Computed values

With TASK, we obtain for interstitial O near the interface of SiO2 on Si(110) (0.3 Å into the Si from interface 1, bonded to 3 Si at charge +2, bonded to 2 Si at charge 0) (remark: one site in one model; one charge is only metastable; its depth differs with its charge; the same calculation in HSE06 missed its lab check) an ε(+2/+1) − E_VBM, Si of -0.30 eV, an ε(+2/0) − E_VBM, Si of -1.18 eV and an ε(+1/0) − E_VBM, Si of -2.06 eV.